{"compound": "CoAu₂Sn₂", "space_group": "P3m1", "method": "HSE06", "lowest optical phonon at the zone centre (negative if imaginary) [cm⁻¹]": 61.94}
{"compound": "MoPdS₄", "space_group": "P2₁/c", "method": "PBEsol", "lowest optical phonon at the zone centre (negative if imaginary) [cm⁻¹]": 97.63}
{"compound": "C₃₀H₃₂N₂O₂", "space_group": "P1̄", "system": "at 1 GPa", "method": "HSE06+D3(BJ)", "lowest optical phonon at the zone centre (negative if imaginary) [cm⁻¹]": 47.59}
{"compound": "LuMoFe", "space_group": "Imma", "method": "SevenNet-0 (machine-learned potential)", "lowest optical phonon at the zone centre (negative if imaginary) [cm⁻¹]": 64.62}
{"compound": "Ti₂W₅", "space_group": "C2/m", "method": "EAM (force field)", "lowest optical phonon at the zone centre (negative if imaginary) [cm⁻¹]": 110.0}
{"compound": "PdInSn₄", "space_group": "P4/mmm", "method": "PET-OMAD-S (machine-learned potential)", "lowest optical phonon at the zone centre (negative if imaginary) [cm⁻¹]": 40.11}
{"compound": "Mn₂Fe₃Al₄", "space_group": "P3̄m1", "method": "MACE-MPA-0 (machine-learned potential)", "lowest optical phonon at the zone centre (negative if imaginary) [cm⁻¹]": 111.7}
{"compound": "Ti₄Co₂AuIn₄", "space_group": "P2/m", "method": "SevenNet-l3i5 (machine-learned potential)", "lowest optical phonon at the zone centre (negative if imaginary) [cm⁻¹]": 44.50}
{"compound": "Pt₄Ag₃", "space_group": "I4/mmm", "method": "PBEsol", "lowest optical phonon at the zone centre (negative if imaginary) [cm⁻¹]": 38.65}
{"compound": "Y₃Ru₂Pb", "space_group": "P4/mmm", "method": "HSE06", "lowest optical phonon at the zone centre (negative if imaginary) [cm⁻¹]": 57.42}
{"compound": "anatase TiO2", "space_group": "I41/amd", "system": "+2% biaxial strain in the (001) plane", "method": "PBEsol", "lowest optical phonon at the zone centre (negative if imaginary) [cm⁻¹]": 97.41, "mean electronic relative permittivity": 6.785, "long-wavelength refractive index (mean over directions)": 2.605, "birefringence (extraordinary less ordinary index)": -0.091, "observed": "unstrained TiO2 (anatase, I41/amd): electronic permittivity = 6.25 (single crystal, from square of refractive index), refractive index = 2.6 (at 589 nm, natural mineral), size of the birefringence = 0.073 (at 589 nm)"}
{"compound": "ordered In₀.₈Ga₀.₂P", "space_group": "R3̄m", "method": "MACE-MPA-0 (machine-learned potential)", "lowest optical phonon at the zone centre (negative if imaginary) [cm⁻¹]": 51.23}
{"compound": "YZrGe", "space_group": "I4/mmm", "method": "PET-MAD-S 1.6 (machine-learned potential)", "lowest optical phonon at the zone centre (negative if imaginary) [cm⁻¹]": 110.4}
{"compound": "K₂SnI₆", "space_group": "Fm3̄m", "method": "PET-MAD-S 1.6 (machine-learned potential)", "lowest optical phonon at the zone centre (negative if imaginary) [cm⁻¹]": -36.00}
{"compound": "Ti3Nb3C4", "space_group": "P3m1", "method": "PET-OMat-S (machine-learned potential)", "lowest optical phonon at the zone centre (negative if imaginary) [cm⁻¹]": -50.43}
{"compound": "AcInOSe2", "space_group": "P4/nmm", "method": "MACE-MPA-0 (machine-learned potential)", "lowest optical phonon at the zone centre (negative if imaginary) [cm⁻¹]": -58.74}
{"compound": "NiSi2", "space_group": "Fm-3m", "system": "-1.5% biaxial strain in the (001) plane", "method": "r2SCAN", "lowest optical phonon at the zone centre (negative if imaginary) [cm⁻¹]": 312.9}
{"compound": "HfTiP", "space_group": "P6̄2m", "method": "PET-MAD-S 1.6 (machine-learned potential)", "lowest optical phonon at the zone centre (negative if imaginary) [cm⁻¹]": 103.0}
{"compound": "W₈Pt", "space_group": "I4/mmm", "method": "EAM (force field)", "lowest optical phonon at the zone centre (negative if imaginary) [cm⁻¹]": 95.94}
{"compound": "MgSbF₅", "space_group": "Immm", "method": "r2SCAN", "lowest optical phonon at the zone centre (negative if imaginary) [cm⁻¹]": -221.0}
{"compound": "LiZn₂AlO₄", "space_group": "I4̄2m", "method": "PBEsol", "lowest optical phonon at the zone centre (negative if imaginary) [cm⁻¹]": 155.4, "mean electronic relative permittivity": 3.597, "long-wavelength refractive index (mean over directions)": 1.897, "birefringence (extraordinary less ordinary index)": -0.003}
{"compound": "ScRhIn5", "space_group": "P4/mmm", "method": "PET-MAD-S 1.6 (machine-learned potential)", "lowest optical phonon at the zone centre (negative if imaginary) [cm⁻¹]": 70.42}
{"compound": "Nb₂NiAl₃", "space_group": "R3̄m", "method": "LDA", "lowest optical phonon at the zone centre (negative if imaginary) [cm⁻¹]": 128.8}
{"compound": "SrSnTeO6", "space_group": "P312", "method": "MACE-MPA-0 (machine-learned potential)", "lowest optical phonon at the zone centre (negative if imaginary) [cm⁻¹]": 111.0}
{"compound": "Ba₃C", "space_group": "Cmme", "method": "HSE06", "lowest optical phonon at the zone centre (negative if imaginary) [cm⁻¹]": -29.59}
{"compound": "Ba2TaO4", "space_group": "I4/mmm", "method": "HSE06", "lowest optical phonon at the zone centre (negative if imaginary) [cm⁻¹]": 93.12}
{"compound": "Zr₃GeP", "space_group": "Cmcm", "method": "r2SCAN", "lowest optical phonon at the zone centre (negative if imaginary) [cm⁻¹]": 90.34}
{"compound": "TaCu2", "space_group": "I4/mmm", "method": "HSEsol", "lowest optical phonon at the zone centre (negative if imaginary) [cm⁻¹]": 142.0}
{"compound": "Ba2GaSn2", "space_group": "Cmc21", "method": "PET-MAD-S 1.6 (machine-learned potential)", "lowest optical phonon at the zone centre (negative if imaginary) [cm⁻¹]": 36.51}
{"compound": "CoAl₂", "space_group": "Fm3̄m", "method": "LDA", "lowest optical phonon at the zone centre (negative if imaginary) [cm⁻¹]": 287.6}
{"compound": "V₃CuN", "space_group": "Pm3̄m", "method": "LDA", "lowest optical phonon at the zone centre (negative if imaginary) [cm⁻¹]": 177.1}
{"compound": "CdZn₃S₃Se", "space_group": "P3m1", "method": "WC", "lowest optical phonon at the zone centre (negative if imaginary) [cm⁻¹]": 29.26}